Crystal & Case & Method & Remark & Activation barrier (from the adsorbed state) [eV] \\
\hline
amorphous Si$_{3}$N$_{4}$ surface with 4.3 F atoms and 4.3 NH groups per nm² & reaction N-H* + Mo(PhEt)2 → N-Mo(PhEt)(PhEt·H)* (Mo(PhEt)2 = bis(ethylbenzene)molybdenum), A = 1.16 nm² per cell & optB88-vdW//r2SCAN+rVV10 & r2SCAN+rVV10 missed its lab check on barriers; a lower path may exist; crowded by its periodic images; its edge-sharing tetrahedra may be unusually reactive; one patch of a glass that a learned potential made; the slab has a lower form & 2.08 \\